When rocksalt-structured ZnO with substitutional Mg at a cation fraction of 25% (σ = 0, single SQS configuration, Zn₃₆Mg₁₂O₄₈) is calculated with DFT-PBEsol (remark: the same calculation in r2SCAN+rVV10 missed its lab check), the energy relative to the wurtzite phase is 106.2 meV per formula unit.

We ran B2GP-PLYP-D3(BJ)//ωB97X-D3(BJ) on the gas-phase ion-pair process e⁻ + FeO(OH)₂ → FeO(OH)⁺ + OH⁻ + e⁻ (remark: not checked against measurements; spin-contaminated; an electronic state is unsure) and found that its thermodynamic threshold (T = 0 K) is 10.73 eV.